Simulation summary

| Crystal | Case | Theory | Quadrupole coupling eQVzz/h of ²⁵Mg [MHz] | Net spin on the atom (in its Voronoi cell) [electrons] |
|---|---|---|---|---|
| magnesium monoxide | C replacing O (CO), charge -1, spin 1/2, about D3d symmetry, nucleus: Mg with 5 O at 2.10 to 2.17 Å and 1 C at 2.11 Å, 2.11 Å from the atom with the most spin, mean of 6 alike | r2SCAN on HSE06 geometries | -11.5 | 0.026 |